First-principles data

amorphous phase of InGaZnO₄ (3 K/ps quench), Zn atom (bonded to 5 O at 1.88 to 2.47 Å), quenched sample no. 3, free of defects by r2SCAN with semicore states (remark: such values missed their lab check; a learned potential made the glass) => ⁶⁷Zn NQCC (C_Q) -27.1 MHz